Q: What does r2SCAN meta-GGA give for a Ga atom (bonded to 4 O; to 5 O without the defect; 2.65 Å from the defect) at an O vacancy with one H 3.2 Å away (charge -1; as H on metal; the missing O was bonded to 3 In and 1 Ga; the metals nearest to the vacant site are Ga at 1.7 Å, In at 1.8 Å, In at 2.5 Å, Ga at 3.6 Å and Ga at 3.7 Å) in a-In-Ga-O (cation ratio In:Ga = 1:1) (remark: not checked against measurements; a learned potential made the glass; metals trap two of the electrons, and in HSE06 such forms are almost never as stable as charge +1; without the cell's charged background, about 0.2 eV higher per unit of positive charge; with the core hole its sign may differ)?
A: The initial-state chemical shift of the Ga 1s binding energy from its mean in the defect-free film is 0.24 eV and the initial-state contribution to the Ga 1s binding energy shift, referenced to the same atom with no defect present is 0.28 eV.